## reaction CuO(hfac)* → Cu(hfac)* + O* on Cu(111), hfac: hexafluoroacetylacetonate
harmonic transition-state theory on r2SCAN+rVV10//rev-vdW-DF2 results
remark: the same calculation in rev-vdW-DF2 missed its lab check on barriers
lg(k_fwd/s⁻¹) at 200 °C: 7.2
lg(k_fwd/s⁻¹) at 300 °C: 8.1
lg(k_fwd/s⁻¹) at 400 °C: 8.7
lg(k_rev/s⁻¹) at 300 °C, site-normalised, unit coverages: 9.7

## reaction Mo(PhEt)2* → Mo(PhEt)* + PhEt* on Mo(110), PhEt: ethylbenzene
harmonic transition-state theory on optB88-vdW//rev-vdW-DF2 results
remark: the same calculation in rev-vdW-DF2 missed its lab check on barriers; the path may rise further; only an estimate, as no saddle converged
lg(k_fwd/s⁻¹) at 200 °C: 1.4
lg(k_fwd/s⁻¹) at 300 °C: 3.3
lg(k_fwd/s⁻¹) at 400 °C: 4.6
lg(k_rev/s⁻¹) at 300 °C, site-normalised, unit coverages: -25.6
log10 of the probability of reaction per surface impingement from the gas at 300 °C: 0.0

## CHCOH* dissociation to CCOH* + H* at the (0001) surface of ruthenium
harmonic transition-state theory on optB88-vdW//rev-vdW-DF2 results
remark: the same calculation in rev-vdW-DF2 missed its lab check on barriers
lg(k_fwd/s⁻¹) at 200 °C: 5.9
lg(k_fwd/s⁻¹) at 300 °C: 7.2
lg(k_fwd/s⁻¹) at 400 °C: 8.1
lg(k_rev/s⁻¹) at 300 °C, site-normalised, unit coverages: 7.0
log10 of the probability of reaction per surface impingement from the gas at 300 °C: 0.0

## splitting of CH2CCHCH* into co-products C2H2* and CH2C* on the (111) face of iridium
harmonic transition-state theory on RPBE//rev-vdW-DF2 results
lg(k_fwd/s⁻¹) at 200 °C: 2.8
lg(k_fwd/s⁻¹) at 300 °C: 4.6
lg(k_fwd/s⁻¹) at 400 °C: 5.9
lg(k_rev/s⁻¹) at 300 °C, site-normalised, unit coverages: 1.2